According to MACE-MPA-0 (machine-learned potential), cubic TiCoAl₂ intermetallic [Fm3̄m] (on the lattice of FeCoAl2) has an arithmetic mean of the Voigt and Reuss shear moduli of 94.84 GPa, an E_VRH of 255.8 GPa, an elastic constant C11 of 359.3 GPa, an elastic constant C12 of 243.4 GPa, an elastic constant C44 of 131.9 GPa and an isotropic Poisson ratio (VRH) of 0.349. At the RPBE level, orthorhombic Nb₂Mo₂Ge₃Si₅ [Amm2] shows a D(E) averaged from about 0.4 eV below to about 0.4 eV above E_F of 0.305 states/eV per atom.